First-principles data

We ran DFT (PBEsol) on an isolated sheet of CdSe (cadmium(II) selenide) and found that its heat of formation is -0.36 eV/atom.

When RbCoNiF6 (space group Imma) is calculated with PBE+U, the unit-cell parameter a is 7.277 Å, the b lattice parameter is 7.353 Å and the lattice constant c is 10.26 Å.

When monoclinic ordered MoSe0.5Te1.5 (space group Pm) is calculated with rev-vdW-DF2, the density of states within about 0.4 eV of the Fermi energy is 0.359 states/eV per atom.

We ran PBE+D3(BJ) on monoclinic HfSnS2Se2 (space group Pm) (at 1 GPa) and found that its volume is 23.1 Å³ per atom.

We ran SevenNet-0 (machine-learned potential) on rhombohedral ordered PbS0.25Se0.75 (space group R-3m) (+1% [11-20] uniaxial strain) and found that its volume is 29.4 Å³ per atom.

We ran PET-OMat-S (machine-learned potential) on InGaSb2 (space group P63mc) (at 2 GPa) and found that its volume is 29.1 Å³ per atom.

We ran DFT (r2SCAN) on CsCl-type LiPd (space group Pm-3m) (remark: doubtful: it includes the strain energy of another functional's geometry) and found that its ΔE (vs. P-6m2 phase) is 26.72 meV atom⁻¹.

When γ-InSe (space group R3m) (-3% uniaxial strain along [0001]) is calculated with GW (G0W0@PBE) (remark: doubtful: a single step from semilocal orbitals may not be sound here), the calculated smallest direct gap is 0.417 eV. As measured, unstrained InSe (rhombohedral, R3m) has a smallest direct gap of 1.35 eV.

When monoclinic CdZn5S3Se3 (space group Cm) is calculated with HSE06@PBE, the calculated smallest direct gap is 2.508 eV.

We ran MACE-MPA-0 (machine-learned potential) on orthorhombic Fe2CoCu (space group Pmmm) (remark: without LO-TO splitting) and found that its highest-frequency Γ mode without LO–TO splitting is 231 cm⁻¹.

When ZnSc2O4 spinel (+2% equibiaxial strain in (001)) is calculated with DFT (PBEsol), the volume is 12.0 Å³ per atom.

When rhombohedral HfZnO3 (space group R32) (+2.25% [0001] uniaxial strain) is calculated with hybrid DFT (HSE06), the calculated E_g is 5.21 eV.

When rhombohedral C2Si5 (space group R3m) is calculated with DFT (PBE), the heat of formation is 0.62 eV/atom.

When orthorhombic Pb2O3 (dilead trioxide) (space group Cmcm) (+2% [100] uniaxial strain) is calculated with DFT (PBEsol), the calculated smallest direct gap is 0.878 eV.

When face-centered cubic iridium is calculated with DFT (PBE), the B_0 is 350 GPa. Experiment gives Ir (Fm-3m) a bulk modulus of 364 GPa.

We ran LAK on orthorhombic Ta2TiVC4 (space group Pmmm) (+1.6% equibiaxial strain in (010)) and found that its density of states within about 0.2 eV of the Fermi energy is 0.357 states/eV per atom.